MnPtNi2 (Pmm2, no. 25), -2.4% (010) biaxial strain, out-of-plane dimension fixed by DFT-PBE => net magnetic moment μ 1.18 Bohr magnetons per atom
Mn2Cu3NiO6 (C2/m, no. 12) by DFT-r2SCAN => net magnetic moment μ 0.75 Bohr magnetons per atom